Calculated properties

Formula & Symmetry & Case & Method & Remark & Result \\
\hline
Na4SrP2 & R-3m & - & r²SCAN+rVV10 & - & calculated EP at the smallest direct gap 3.36 eV; calculated energy of the absorption threshold above the fundamental gap 0.08 eV \\
ScHfTi2N4 & P4/mmm & - & r²SCAN & - & net magnetization 0.00 μB/atom \\
La2CeO5 & Imm2 & NSP calculation & r²SCAN & - & ΔHf -3.67 eV/atom \\
ordered Ga0.5Al0.5Br2 & Pnna & - & r²SCAN+D4 & - & mean atomic volume 31.5 Å3/atom \\
Li2MgIn4 & P4/mmm & - & r²SCAN & - & mean atomic volume 21.9 Å3/atom \\
CsAgBr2 & P4/nmm & - & r²SCAN+rVV10 & - & net magnetization 0.00 μB/atom \\
BaIn4P & Cmcm & - & r²SCAN & - & α_sol (flat surface) 28 %; Q_LSP (−ε′/ε″) at 633 nm 0.61; power reflection coefficient at 633 nm 71 %; visible light transmission (VLT) at 10 nm film thickness 22 %; reflectivity difference ΔR between polarisations at λ = 633 nm 11 points; ωp,mid/ωp,max (principal values) 0.97 \\
NaLi2BrCl2 & Cmc21 & - & r²SCAN & - & optical dielectric constant 2.39; lowest zone-centre optical mode frequency 59 1/cm; top of the phonon spectrum at Γ with the LO–TO correction applied 419 1/cm; mean polar phonon frequency 156 1/cm \\
Li2Si7O15 & Aem2 & - & r²SCAN+rVV10 & - & ΔHf -2.96 eV/atom \\
beta-lead(II) oxide & Pbcm & - & r²SCAN & without LO-TO splitting & maximum zone-center phonon frequency (no LO-TO splitting) 458 1/cm \\
IrTeI & P2_1/m & - & optB88-vdW & - & net magnetization 0.00 μB/atom \\
ThO(OH)Cl & P3m1 & gap: G0W0 & the Bethe-Salpeter equation (on r²SCAN's bands) & - & Bethe-Salpeter binding energy Eb of the first singlet exciton 1.029 eV; splitting between the lowest singlet and the lowest bright exciton 0.000 meV; total oscillator strength density of the lowest-lying bright exciton 0.93 per nm³; energy of the lowest singlet exciton relative to the lowest triplet 73.3 meV \\
B2 LaHg & - & - & r²SCAN+rVV10 & - & net magnetization 0.20 μB/atom \\
magnesium chlorite & P2_1/c & - & r²SCAN+rVV10 & - & lowest zone-centre optical mode frequency 111 1/cm; top of the phonon spectrum at Γ with the LO–TO correction applied 931 1/cm \\
LuHf2Nb3In2 & P4/mmm & - & r²SCAN+rVV10 & - & calculated density 10.40 g/cm3; energy above the convex hull of competing phases 18 meV atom⁻¹; cohesive energy (E_coh) 5.65 eV/atom; electronic density of states at the Fermi level N(EF) 0.83 per eV per atom \\
LaZnAsTe & R3m & - & HSE06 & - & calculated band gap 0.39 eV \\
Ca3CTe & Pm-3m & - & r²SCAN+rVV10 & - & calculated density 3.47 g/cm3; cohesive energy (E_coh) 4.08 eV/atom; electronic density of states at the Fermi level N(EF) 0.111 per eV per atom \\
V14OsSb & C2/m & - & r²SCAN & the magnetic order is undecided & net magnetization 0.11 μB/atom \\
In10Pb3Te3 & I4/mmm & - & r²SCAN+rVV10, from the Fermi surface & - & average plasma frequency ωp 4.97 eV \\
SrMg2N2 & P-3m1 & - & HSE06 & - & net magnetization 0.00 μB/atom \\
Ag4SbSe4Br & I-4 & - & r²SCAN+rVV10 & - & calculated density 6.14 g/cm3; energy above the convex hull of competing phases 30 meV atom⁻¹; cohesive energy (E_coh) 2.97 eV/atom \\
TlCrO2 & R-3m & - & r²SCAN+U+rVV10 & - & ΔHf -1.66 eV/atom \\
zinc iodide & I-42d & - & r²SCAN & - & electronic contribution to the dielectric constant from r2SCAN 4.27 \\
K2HfNiAs2 & P-4m2 & - & r²SCAN+rVV10 & - & mean atomic volume 23.8 Å3/atom \\